DFT results

* CaAg2GaS4 [I-42m], on the lattice of SrAg2GaS4: HISS mean density of states in a window of roughly ±0.2 eV centred on E$_F$ 0.299 states/eV per atom
* rhombohedral C5 Mo2 Si3 [R3m, rhombohedral]: PBEsol mean density of states in a window of roughly ±0.2 eV centred on E$_F$ 0.368 states/eV per atom
* orthorhombic C3 Ge1 Nb3 Sn1 [Pmm2, orthorhombic], +0.5% (001) biaxial strain: r²SCAN+SOC mean density of states in a window of roughly ±0.2 eV centred on E$_F$ 0.466 states/eV per atom
* hexagonal La1 Pt1 [P6$_3$/mmc, hexagonal]: HSE06 mean density of states in a window of roughly ±0.2 eV centred on E$_F$ 0.471 states/eV per atom, Fermi-surface average of v$_F$ 6.251 10⁵ m/s